At the r2SCAN+rVV10 level, V3Pb5O12Cl (space group P6_3/m, hexagonal) shows a density of 7.04 g/cm³, an energy relative to competing phases of -22 meV/atom and an E_coh per atom of 5.23 eV per atom. When it is measured, the density is 6.9 g/cm³ (vanadinite, specific gravity).
According to r2SCAN+rVV10, ZrGdSb (space group I4/mmm, tetragonal) has a density of 8.02 g/cm³, an energy relative to competing phases of -4 meV/atom, an E_coh per atom of 5.30 eV per atom and a D(E_F) of 0.61 per eV per atom.
At the r2SCAN+rVV10 level, AlLiCs2Cl6 (space group Fm-3m, cubic) shows a density of 3.41 g/cm³, an energy relative to competing phases of 29 meV/atom and an E_coh per atom of 3.65 eV per atom.
According to r2SCAN+rVV10, LuLi3I6 (space group C2/m, monoclinic) has a density of 4.88 g/cm³, an energy relative to competing phases of 18 meV/atom and an E_coh per atom of 3.22 eV per atom.